Computed values

With rev-vdW-DF2, we obtain for O loss from IrO(MeC(NMe)2)* on Ir(111) giving Ir(MeC(NMe)2)* + O* (Me-amd: N,N'-dimethylacetamidinate) (remark: the barrier may be far too high, as the path may not begin at the reactant's lowest pose) an Ir-O bond length in the transition state (breaking bond) of 2.51 Å, a magnitude of the imaginary frequency at the transition state in the rigid-slab approximation of 177 cm^-1, a net charge on the adsorbate at the saddle point (Bader partitioning) of -0.36 e and an E_ZPE(TS) − E_ZPE(IS) of -0.07 eV.